Computed values

Formula  Symmetry  Case  Method  Remark  Result  experimental value
hexagonal YPd₂Al₃  P6/mmm  -  DFT-PBEsol  -  DOS near EF (about ±0.2 eV) 0.422 states/eV per atom; Voigt–Reuss–Hill shear modulus 70.14 GPa; Young's modulus E in the Hill approximation 177.0 GPa; c11 201.4 GPa; c12 70.49 GPa; c13 80.58 GPa  -
monoclinic La₄PAsBiSb  P2/m  -  DFT-r2SCAN  -  E_f -1.60 eV per atom  -
monoclinic SnWS₄  P2/m  -  r2SCAN+rVV10+SOC  -  volume per atom 21.2 Å³/atom  -
HfCl4  I41/amd  -  DFT-r2SCAN  -  theoretical density 4.702 g/cm3; mean NN distance 2.466 Å; a-axis length 7.827 Å; cell parameter along the c axis 7.385 Å; mean nearest-neighbour (NN) distance of hafnium for a coordination number of 8 2.639 Å  HfCl4 (P2/c): density 3.9 g/cm³
monoclinic Cd₂Mg₂HgZnS₆  Cm  -  DFT-r2SCAN  -  hole effective mass (harmonic mean over directions) 0.593 m_0; highest zone-center phonon frequency of the computed cell 373.2 1/cm; energy relative to the composition-weighted average of Cd₂Hg₃ZnS₆ and Cd₂Mg₃ZnS₆ in their Cm forms -1.923 meV/atom  -
rhombohedral LaCrO₃  R3̄c  -  DFT-r2SCAN  not the ground state  computed band gap 1.73 eV  LaCrO3 (Pnma): band gap 3.21 eV (powder)
rhombohedral CsClI₆  R3̄m  -  DFT-r2SCAN  -  E_f -0.68 eV per atom  -
HfCu3Se4  P-43m  -  r2SCAN+SOC  -  E_f -0.63 eV per atom  -
trigonal GaAl₅N₃P₃  P3m1  -  rMGGAC  -  computed direct gap Eg,dir 0.247 eV  -
tetragonal ZrAl₂Ga  P4/mmm  -  BEEF-vdW  doubtful: it includes the strain energy of another functional's geometry  E_f -0.44 eV per atom  -
rhombohedral CdAlAsSe  R3m  (0001) plane strained biaxially by -3%, remaining dimensions unchanged  PET-OMat-S (machine-learned potential)  -  E_strained − E_unstrained 19.84 meV/atom; average in-plane stress (σxx + σyy)/2 (tensile > 0) -4.292 GPa  -
orthorhombic Na₂LiBrI₂  Cmcm  -  AM05  doubtful: it includes the strain energy of another functional's geometry  energy relative to the composition-weighted average of Na₃BrI₂ and Li₃BrI₂ in their I4/mmm forms 9.776 meV/atom  -
tetragonal Pt₂AgZn  P4/mmm  -  rMS-RPBEl  -  E_f -0.27 eV per atom  -
rhombohedral KYSe₂  R3m  -  SCAN0  -  computed direct gap Eg,dir 4.774 eV  -
monoclinic CoRhAg₂Te₈  C2/m  -  SevenNet-0 (machine-learned potential)  -  E_f -0.19 eV per atom  -
Co3Si  Pm-3m  +1.5% biaxial strain in the (111) plane  AM05  -  DOS near EF (about ±0.2 eV) 1.464 states/eV per atom; average electron speed at the Fermi level 1.866 10⁵ m/s; spin polarization near the Fermi level -32.15 %; maximum spin magnetic moment on a single atom 0.401 μ_B; E_strained − E_unstrained 7.601 meV/atom; average in-plane stress (σxx + σyy)/2 (tensile > 0) 7.882 GPa  -
rhombohedral Nb₃Mo₃PtAl  R3  -  DFT-PBEsol  without LO-TO splitting  maximum zone-center phonon frequency (no LO-TO splitting) 321 1/cm  -
monoclinic In₄Sb₃P  Cm  -1% uniaxial strain parallel to [001]  SevenNet-l3i5 (machine-learned potential)  -  volume per atom 33.8 Å³/atom  -
Ti2NbMoN4  P-6m2  -  PET-OMAD-S (machine-learned potential)  -  E_f -1.37 eV per atom  -
hexagonal Mo₃WN₄  P6̄m2  -0.8% uniaxial strain parallel to [112̄0]  PET-OMat-S (machine-learned potential)  -  volume per atom 10.2 Å³/atom  -
orthorhombic CaMnRhAsP  Imm2  -  optB86b-vdW  doubtful: it includes the strain energy of another functional's geometry  energy relative to the composition-weighted average of CaMnRhP₂ and CaMnRhAs₂ in their I4̄m2 forms -1.872 meV/atom  -
rhombohedral BiGaF₆  R3̄  at the lattice parameters of BiInF₆  DFT-r2SCAN  -  ε(0) 9.2  -
cubic LiTaRuGe  F4̄3m  -  PBEsol on HSE06 bands + spin-orbit coupling  -  mean mobility of electrons over crystal directions at 300 K 343.6 cm2/V·s; direction-averaged hole drift mobility at 300 K 150.0 cm2/V·s  -
tau-MnAl  P4/mmm  -2.4% biaxial strain in the (110) plane  DFT-r2SCAN  -  a-axis length 2.708 Å; cell parameter along the c axis 3.565 Å; theoretical density 5.209 g/cm3; mean NN distance 2.586 Å; min. Al–1NN distance 2.586 Å; maximum distance from Al to its first-shell neighbors 2.708 Å  unstrained MnAl (τ (L1_0), P4/mmm): density 5.2 g/cm³; unstrained MnAl (τ, tetragonally distorted CsCl type, P4/mmm): a = 2.77, c = 3.54 Å